Calculated properties

At the r2SCAN+rVV10 level, a neutral Mo-on-S antisite (site 3 of 4) in WMo3S8 in Pmm2 (24-atom cell, from the pure elements) (remark: doubtful: it includes the strain energy of another functional's geometry) shows a formation energy of 5.15 eV.

At the rev-vdW-DF2 level, a neutral S-on-Co antisite in CoSO in P3m1 (27-atom cell, from the pure elements) shows a formation energy of 0.93 eV.